DD-PBE0 on HSE06 geometries predicts that the H interstitial complexed with In replacing Hf (H_i–In_Hf) in monoclinic HfO2 (P21/c, no. 14) (charge -1, spin 1/2, about C1 symmetry, nucleus: Hf with 7 O at 2.10 to 2.24 Å and 1 H at 2.38 Å, with the most spin) (remark: this charge is never the stable one) has an integrated spin magnetization in the atom's Voronoi volume of 0.296 electrons.
HSE06 hybrid DFT gives Ni on Si's site in 3C-SiC (F-43m) (3C polytype, charge -1, spin 3/2, about Td symmetry, nucleus: Ni with 4 C at 1.98 Å, part of the defect and with the most spin) an integrated spin magnetization in the atom's Voronoi volume of 1.722 electrons, a s-orbital spin population in the atom's PAW sphere of 0.002 electrons, a p-projected spin magnetization within the atom's PAW sphere of 0.090 electrons and a d-projected spin magnetization within the atom's PAW sphere of 1.491 electrons.
PBEsol on HSE06 geometries predicts that the Li interstitial complexed with Pt on a lattice site (Li_i–Pt_Si) in diamond cubic Si (charge -1, spin 1, about Cs symmetry, nucleus: Si with 4 Si at 2.36 Å, 5.96 Å from the atom with the most spin, mean of 4 alike) (remark: the ground state is unsure; sensitive to the k-mesh) has an integrated spin magnetization in the atom's Voronoi volume of 0.026 electrons.